Calculated properties

[r2SCAN] ThSiSe [I4/mmm]: shortest Si–Si distance = 2.83 angstrom, shortest Th–Se bond length = 3.01 angstrom
[r²SCAN+rVV10] Cd4TeSe3 [R3m]: shortest Cd–Se bond length = 2.63 angstrom, shortest Cd–Te bond length = 2.77 angstrom
[r2SCAN] intermetallic PuGa2 [P6/mmm]: shortest Ga–Ga distance = 2.61 angstrom, shortest Pu–Ga bond length = 3.13 angstrom
[r²SCAN+rVV10] K4GeSe4 [P-43n]: shortest Ge–Se bond length = 2.36 angstrom, shortest K–Se bond length = 3.27 angstrom
[r²SCAN+rVV10] C12H9InO6 [Pmc2_1]: shortest H–O bond length = 0.96 angstrom, shortest H–C bond length = 1.08 angstrom, shortest C–O bond length = 1.26 angstrom, shortest C–C distance = 1.37 angstrom, shortest In–O bond length = 2.10 angstrom
[r2SCAN] hexagonal WO3 [P6/mmm]: shortest W–O bond length = 1.90 angstrom
[r2SCAN] intermetallic V2Mo7 [P-3m1]: shortest Mo–Mo distance = 2.68 angstrom, shortest V–Mo bond length = 2.69 angstrom
[r2SCAN] alpha-niobium(IV) oxide: shortest Nb–O bond length = 1.92 angstrom